According to rev-vdW-DF2, the surface reaction AlCl2* + CuCl* → AlCl3* + Cu* on an Al/Cu-terminated η2-CuAl(001) slab in the b < c < a axis setting (remark: the saddle is only one stage's, and another may be higher; DFT didn't follow the whole path) has a breaking Cu-Cl bond distance at the TS of 3.52 Å, a d(Al–Cl) at the transition state for the incipient bond of 2.23 Å, a ν<sub>imag</sub> of the transition state (magnitude, slab frozen) of 34 cm-1, a q<sub>ads</sub>(TS), net Bader charge of -1.73 e and an E<sub>ZPE</sub>(TS) − E<sub>ZPE</sub>(IS) of 0.00 eV.